Simulation summary

At the DFT-r2SCAN level, an O atom (bonded to 2 In and 1 Zn; 3.08 Å from the defect) at an O vacancy with one H 2.8 Å away (charge -1; as H on metal; the missing O was bonded to 3 In and 1 Ga; the metals nearest to the vacant site are Ga at 1.4 Å, In at 2.0 Å, In at 2.5 Å, In at 3.6 Å and Ga at 3.9 Å) in amorphous indium gallium zinc oxide with an atomic ratio of In:Ga:Zn = 3:1:1 (remark: not checked against measurements; a learned potential made the glass; metals trap two of the electrons, and in HSE06 such forms are almost never as stable as charge +1; without the cell's charged background, about 0.2 eV higher per unit of positive charge; with the core hole its sign may differ) shows an O 1s binding energy shift in the initial-state approximation, relative to the O mean in the pristine film of -0.24 eV and an initial-state O 1s core-level shift (CLS) from the same atom's binding energy in the pristine structure of 0.13 eV.
At the DFT-r2SCAN level, an O atom (bonded to 1 Ga and 2 Zn; 2.96 Å from the defect) at an O vacancy holding one H (charge +1; as H on metal; the missing O was bonded to 1 Ga and 3 Zn; nearest metals Ga at 1.7 Å, Zn at 2.0 Å, Zn at 2.3 Å, Zn at 2.4 Å and Zn at 3.4 Å) in amorphous ternary oxide containing gallium and zinc in a mole ratio of 1 to 5 (remark: not checked against measurements; a learned potential made the glass; without the cell's charged background, about 0.2 eV higher per unit of positive charge; with the core hole its sign may differ) shows an O 1s binding energy shift in the initial-state approximation, relative to the O mean in the pristine film of -0.30 eV and an initial-state O 1s core-level shift (CLS) from the same atom's binding energy in the pristine structure of 0.20 eV.
According to DFT-r2SCAN, an O atom (bonded to 1 In and 3 Zn; 2.69 Å from the defect) at interstitial H (charge +1; as a hydroxyl; nearest metals Zn at 2.3 Å, Zn at 2.5 Å, Zn at 2.5 Å, Zn at 2.5 Å and In at 2.6 Å) in amorphous ternary oxide containing indium and zinc in a mole ratio of 1 to 3 (remark: not checked against measurements; a learned potential made the glass; without the cell's charged background, about 0.2 eV higher per unit of positive charge; with the core hole its sign may differ) has an O 1s binding energy shift in the initial-state approximation, relative to the O mean in the pristine film of 0.32 eV and an initial-state O 1s core-level shift (CLS) from the same atom's binding energy in the pristine structure of 0.10 eV.
At the DFT-r2SCAN level, an O atom (bonded to 4 Zn; 3.76 Å from the defect) at interstitial H (charge -1; as a hydroxyl; nearest metals Zn at 2.2 Å, Zn at 2.2 Å, Zn at 2.6 Å, In at 2.7 Å and In at 2.9 Å) in amorphous In-Zn oxide (In:Zn = 1:2) (remark: not checked against measurements; a learned potential made the glass; it may ionize in a larger cell; metals trap two of the electrons, and in HSE06 such forms are almost never as stable as charge +1; without the cell's charged background, about 0.2 eV higher per unit of positive charge; with the core hole its sign may differ) shows an O 1s binding energy shift in the initial-state approximation, relative to the O mean in the pristine film of 0.41 eV and an initial-state O 1s core-level shift (CLS) from the same atom's binding energy in the pristine structure of 0.08 eV.
According to DFT-r2SCAN, an O atom (bonded to 3 Ga; 2.34 Å from the defect) at interstitial H (charge +1; as a hydroxyl; nearest metals Zn at 2.4 Å, Zn at 2.5 Å, Ga at 2.6 Å, Zn at 2.7 Å and Ga at 3.0 Å) in amorphous ternary oxide containing gallium and zinc in a mole ratio of 2 to 1 (remark: not checked against measurements; a learned potential made the glass; includes a lasting rearrangement of the glass; without the cell's charged background, about 0.2 eV higher per unit of positive charge; with the core hole its sign may differ) has an O 1s binding energy shift in the initial-state approximation, relative to the O mean in the pristine film of 0.15 eV and an initial-state O 1s core-level shift (CLS) from the same atom's binding energy in the pristine structure of -0.30 eV.
At the DFT-r2SCAN level, an O atom (bonded to 1 In, 1 Ga and 1 Zn; 2.75 Å from the defect) at an O vacancy with one H 2.5 Å away (charge -1; as H on metal; the missing O was bonded to 2 In, 1 Ga and 1 Zn; the metals nearest to the vacant site are In at 1.6 Å, Ga at 1.7 Å, Zn at 2.3 Å, In at 2.6 Å and In at 3.5 Å) in amorphous indium gallium zinc oxide with an atomic ratio of In:Ga:Zn = 2:3:1 (remark: not checked against measurements; a learned potential made the glass; metals trap two of the electrons, and in HSE06 such forms are almost never as stable as charge +1; without the cell's charged background, about 0.2 eV higher per unit of positive charge; with the core hole its sign may differ) shows an O 1s binding energy shift in the initial-state approximation, relative to the O mean in the pristine film of 0.04 eV and an initial-state O 1s core-level shift (CLS) from the same atom's binding energy in the pristine structure of -0.12 eV.
According to DFT-r2SCAN, an O atom (bonded to 1 In and 2 Ga; 3.08 Å from the defect) at an O vacancy holding two H (charge 0; as two H on metals; the missing O was bonded to 1 In and 2 Ga; nearest metals Ga at 2.0 Å, Ga at 2.2 Å, In at 2.3 Å, Ga at 2.8 Å and Ga at 3.5 Å) in amorphous ternary oxide containing indium and gallium in a mole ratio of 1 to 2 (remark: not checked against measurements; a learned potential made the glass; with the core hole its sign may differ) has an O 1s binding energy shift in the initial-state approximation, relative to the O mean in the pristine film of -0.47 eV and an initial-state O 1s core-level shift (CLS) from the same atom's binding energy in the pristine structure of 0.03 eV.
According to DFT-r2SCAN, an O atom (of a hydroxyl; neighbours Zn at 2.05 Å (which has 5 O), Zn at 2.06 Å (5 O), In at 2.21 Å (6 O); H at 0.985 Å; 0.98 Å from the defect) at interstitial H (charge -1; as a hydroxyl; nearest metals In at 2.3 Å, In at 2.5 Å, Zn at 2.5 Å, Zn at 2.6 Å and Zn at 2.7 Å) in amorphous indium gallium zinc oxide with an atomic ratio of In:Ga:Zn = 2:1:3 (remark: not checked against measurements; a learned potential made the glass; metals trap two of the electrons, and in HSE06 such forms are almost never as stable as charge +1; without the cell's charged background, about 0.2 eV higher per unit of positive charge; with the core hole its sign may differ) has an O 1s binding energy shift in the initial-state approximation, relative to the O mean in the pristine film of 0.02 eV and an initial-state O 1s core-level shift (CLS) from the same atom's binding energy in the pristine structure of 0.77 eV.
According to DFT-r2SCAN, an O atom (bonded to 2 Ga and 1 Zn; to 1 Ga and 2 Zn without the defect; 3.66 Å from the defect) at an O vacancy (charge +2; the missing O was bonded to 4 Zn; nearest metals Zn at 2.3 Å, Zn at 2.5 Å, Zn at 2.7 Å, Zn at 2.7 Å and Ga at 3.3 Å) in amorphous ternary oxide containing gallium and zinc in a mole ratio of 1 to 1 (remark: not checked against measurements; a learned potential made the glass; without the cell's charged background, about 0.2 eV higher per unit of positive charge; with the core hole its sign may differ) has an O 1s binding energy shift in the initial-state approximation, relative to the O mean in the pristine film of 0.10 eV and an initial-state O 1s core-level shift (CLS) from the same atom's binding energy in the pristine structure of 0.35 eV.
According to DFT-r2SCAN, an O atom (bonded to 1 In and 3 Zn; 3.03 Å from the defect) at an O vacancy holding two H (charge 0; as two H on metals; the missing O was bonded to 1 In, 1 Ga and 2 Zn; nearest metals In at 2.1 Å, Zn at 2.1 Å, Zn at 2.1 Å, Ga at 2.5 Å and Zn at 3.4 Å) in amorphous indium gallium zinc oxide with an atomic ratio of In:Ga:Zn = 1:1:2 (remark: not checked against measurements; a learned potential made the glass; with the core hole its sign may differ) has an O 1s binding energy shift in the initial-state approximation, relative to the O mean in the pristine film of -0.27 eV and an initial-state O 1s core-level shift (CLS) from the same atom's binding energy in the pristine structure of 0.01 eV.
According to DFT-r2SCAN, an O atom (bonded to 3 Ga; to 4 Ga without the defect; 3.62 Å from the defect) at an O vacancy (charge +2; the missing O was bonded to 2 Ga; nearest metals Ga at 2.5 Å, Ga at 2.9 Å, Ga at 3.2 Å, Ga at 3.4 Å and Ga at 3.6 Å) in a-Ga2O3 (remark: not checked against measurements; a learned potential made the glass; includes a lasting rearrangement of the glass; without the cell's charged background, about 0.2 eV higher per unit of positive charge; with the core hole its sign may differ) has an O 1s binding energy shift in the initial-state approximation, relative to the O mean in the pristine film of -0.57 eV and an initial-state O 1s core-level shift (CLS) from the same atom's binding energy in the pristine structure of -0.32 eV.
According to DFT-r2SCAN, an O atom (bonded to 2 In and 2 Zn; 3.33 Å from the defect) at an O vacancy holding two H (charge +2; as one H on metal and a hydroxyl; the missing O was bonded to 4 In; nearest metals In at 2.1 Å, In at 2.3 Å, In at 2.5 Å, In at 2.6 Å and Ga at 3.3 Å) in amorphous indium gallium zinc oxide with an atomic ratio of In:Ga:Zn = 4:1:1 (remark: not checked against measurements; a learned potential made the glass; without the cell's charged background, about 0.2 eV higher per unit of positive charge; with the core hole its sign may differ) has an O 1s binding energy shift in the initial-state approximation, relative to the O mean in the pristine film of 0.06 eV and an initial-state O 1s core-level shift (CLS) from the same atom's binding energy in the pristine structure of -0.06 eV.
According to DFT-r2SCAN, an O atom (bonded to 1 In, 1 Ga and 1 Zn; 3.88 Å from the defect) at an O vacancy holding one H (charge +1; as H on metal; the missing O was bonded to 2 Ga and 1 Zn; nearest metals Ga at 1.9 Å, Ga at 1.9 Å, Zn at 2.3 Å, Zn at 3.6 Å and Zn at 3.7 Å) in amorphous In-Ga-Zn oxide (In:Ga:Zn = 1:4:1) (remark: not checked against measurements; a learned potential made the glass; without the cell's charged background, about 0.2 eV higher per unit of positive charge; with the core hole its sign may differ) has an O 1s binding energy shift in the initial-state approximation, relative to the O mean in the pristine film of -0.85 eV and an initial-state O 1s core-level shift (CLS) from the same atom's binding energy in the pristine structure of -0.07 eV.
At the DFT-r2SCAN level, an O atom (bonded to 2 In and 1 Ga; 2.61 Å from the defect) at interstitial H (charge -1; as H on metal; nearest metals Ga at 1.5 Å, In at 2.0 Å, In at 2.8 Å, Ga at 3.1 Å and In at 3.5 Å) in amorphous In-Ga oxide (In:Ga = 1:1) (remark: not checked against measurements; a learned potential made the glass; usually not the lowest form at this charge; without the cell's charged background, about 0.2 eV higher per unit of positive charge; with the core hole its sign may differ) shows an O 1s binding energy shift in the initial-state approximation, relative to the O mean in the pristine film of -0.07 eV and an initial-state O 1s core-level shift (CLS) from the same atom's binding energy in the pristine structure of 0.03 eV.
According to DFT-r2SCAN, an O atom (bonded to 2 Ga and 2 Zn; 2.80 Å from the defect) at interstitial H (charge -1; as H on metal; nearest metals Ga at 1.6 Å, Ga at 2.7 Å, Ga at 2.9 Å, Zn at 3.2 Å and Zn at 3.4 Å) in amorphous In-Ga-Zn oxide (In:Ga:Zn = 1:2:1) (remark: not checked against measurements; a learned potential made the glass; usually not the lowest form at this charge; without the cell's charged background, about 0.2 eV higher per unit of positive charge; with the core hole its sign may differ) has an O 1s binding energy shift in the initial-state approximation, relative to the O mean in the pristine film of 0.14 eV and an initial-state O 1s core-level shift (CLS) from the same atom's binding energy in the pristine structure of -0.42 eV.
At the DFT-r2SCAN level, an O atom (bonded to 2 Ga and 1 Zn; 3.64 Å from the defect) at interstitial H (charge +1; as a hydroxyl; nearest metals Ga at 2.2 Å, Zn at 2.3 Å, Zn at 2.3 Å, Zn at 2.7 Å and Zn at 2.8 Å) in amorphous indium gallium zinc oxide with an atomic ratio of In:Ga:Zn = 1:3:6 (remark: not checked against measurements; a learned potential made the glass; includes a lasting rearrangement of the glass; without the cell's charged background, about 0.2 eV higher per unit of positive charge; with the core hole its sign may differ) shows an O 1s binding energy shift in the initial-state approximation, relative to the O mean in the pristine film of 0.18 eV and an initial-state O 1s core-level shift (CLS) from the same atom's binding energy in the pristine structure of 0.57 eV.
At the DFT-r2SCAN level, an O atom (neighbours Zn at 2.03 Å (which has 4 O), Zn at 2.03 Å (4 O), In at 2.12 Å (5 O), In at 2.21 Å (5 O)) in amorphous ternary oxide containing indium and zinc in a mole ratio of 1 to 1 (undefected host, quenched structure no. 7) (remark: not checked against measurements; a learned potential made the glass) shows an O 1s binding energy shift in the initial-state approximation, relative to the O mean in the pristine film of 0.42 eV.
According to DFT-r2SCAN, an O atom (bonded to 2 In and 1 Zn; 2.69 Å from the defect) at an O vacancy holding two H (charge 0; as two H on metals; the missing O was bonded to 1 In and 2 Zn; nearest metals Zn at 2.0 Å, In at 2.1 Å, Zn at 2.3 Å, In at 3.4 Å and In at 3.4 Å) in amorphous ternary oxide containing indium and zinc in a mole ratio of 2 to 1 (remark: not checked against measurements; a learned potential made the glass; with the core hole its sign may differ) has an O 1s binding energy shift in the initial-state approximation, relative to the O mean in the pristine film of -0.51 eV and an initial-state O 1s core-level shift (CLS) from the same atom's binding energy in the pristine structure of -0.12 eV.
According to DFT-r2SCAN, an O atom (bonded to 2 Ga and 1 Zn; 2.90 Å from the defect) at interstitial H (charge +1; as a hydroxyl; nearest metals Ga at 2.4 Å, Zn at 2.5 Å, Ga at 3.0 Å, Ga at 3.1 Å and Ga at 3.2 Å) in amorphous ternary oxide containing gallium and zinc in a mole ratio of 5 to 1 (remark: not checked against measurements; a learned potential made the glass; without the cell's charged background, about 0.2 eV higher per unit of positive charge; with the core hole its sign may differ) has an O 1s binding energy shift in the initial-state approximation, relative to the O mean in the pristine film of -0.25 eV and an initial-state O 1s core-level shift (CLS) from the same atom's binding energy in the pristine structure of 0.16 eV.
According to DFT-r2SCAN, an O atom (bonded to 3 In; 3.84 Å from the defect) at an O vacancy with one H 3.2 Å away (charge -1; as H on metal; the missing O was bonded to 4 In; the metals nearest to the vacant site are In at 1.8 Å, In at 1.8 Å, In at 2.4 Å, In at 3.8 Å and In at 3.8 Å) in amorphous ternary oxide containing indium and gallium in a mole ratio of 3 to 1 (remark: not checked against measurements; a learned potential made the glass; metals trap two of the electrons, and in HSE06 such forms are almost never as stable as charge +1; without the cell's charged background, about 0.2 eV higher per unit of positive charge; with the core hole its sign may differ) has an O 1s binding energy shift in the initial-state approximation, relative to the O mean in the pristine film of -0.38 eV and an initial-state O 1s core-level shift (CLS) from the same atom's binding energy in the pristine structure of -0.02 eV.
According to DFT-r2SCAN, an O atom (neighbours Ga at 1.88 Å (which has 3 O), Zn at 1.93 Å (4 O), In at 2.14 Å (6 O); 2.49 Å from the defect) at an O vacancy holding one H (charge -1; as H on metal; the missing O was bonded to 2 In and 2 Ga; nearest metals Ga at 1.6 Å, In at 2.1 Å, Ga at 2.2 Å, In at 2.8 Å and Zn at 3.4 Å) in amorphous indium gallium zinc oxide with an atomic ratio of In:Ga:Zn = 3:2:1 (remark: not checked against measurements; a learned potential made the glass; it may ionize in a larger cell; metals trap two of the electrons, and in HSE06 such forms are almost never as stable as charge +1; without the cell's charged background, about 0.2 eV higher per unit of positive charge; with the core hole its sign may differ) has an O 1s binding energy shift in the initial-state approximation, relative to the O mean in the pristine film of -0.47 eV and an initial-state O 1s core-level shift (CLS) from the same atom's binding energy in the pristine structure of -0.42 eV.
At the DFT-r2SCAN level, an O atom (bonded to 2 In, 1 Ga and 1 Zn; 3.88 Å from the defect) at interstitial H (charge -1; as H on metal; nearest metals In at 1.8 Å, Ga at 1.9 Å, Ga at 2.7 Å, Ga at 3.2 Å and In at 3.2 Å) in amorphous In-Ga-Zn oxide (In:Ga:Zn = 2:1:1) (remark: not checked against measurements; a learned potential made the glass; the structure isn't a minimum in HSE06; usually not the lowest form at this charge; includes a lasting rearrangement of the glass; without the cell's charged background, about 0.2 eV higher per unit of positive charge; with the core hole its sign may differ) shows an O 1s binding energy shift in the initial-state approximation, relative to the O mean in the pristine film of 0.00 eV and an initial-state O 1s core-level shift (CLS) from the same atom's binding energy in the pristine structure of -0.08 eV.
At the DFT-r2SCAN level, an O atom (bonded to 2 Ga and 2 Zn; 2.03 Å from the defect) at an O vacancy (charge +2; the missing O was bonded to 1 Ga and 3 Zn; nearest metals Zn at 2.1 Å, Ga at 2.3 Å, Zn at 2.5 Å, Zn at 2.7 Å and Zn at 2.9 Å) in amorphous ternary oxide containing gallium and zinc in a mole ratio of 1 to 2 (remark: not checked against measurements; a learned potential made the glass; includes a lasting rearrangement of the glass; without the cell's charged background, about 0.2 eV higher per unit of positive charge; with the core hole its sign may differ) shows an O 1s binding energy shift in the initial-state approximation, relative to the O mean in the pristine film of 0.74 eV and an initial-state O 1s core-level shift (CLS) from the same atom's binding energy in the pristine structure of 0.67 eV.
According to DFT-r2SCAN, an O atom (neighbours Ga at 1.91 Å (which has 5 O), Ga at 1.92 Å (4 O), Zn at 1.97 Å (4 O), Ga at 2.28 Å (5 O); 3.67 Å from the defect) at interstitial H (charge -1; as H on metal; nearest metals Ga at 1.8 Å, Zn at 1.8 Å, Zn at 2.8 Å, In at 2.9 Å and Ga at 3.1 Å) in amorphous indium gallium zinc oxide with an atomic ratio of In:Ga:Zn = 1:3:2 (remark: not checked against measurements; a learned potential made the glass; usually not the lowest form at this charge; without the cell's charged background, about 0.2 eV higher per unit of positive charge; with the core hole its sign may differ) has an O 1s binding energy shift in the initial-state approximation, relative to the O mean in the pristine film of -0.60 eV and an initial-state O 1s core-level shift (CLS) from the same atom's binding energy in the pristine structure of -0.44 eV.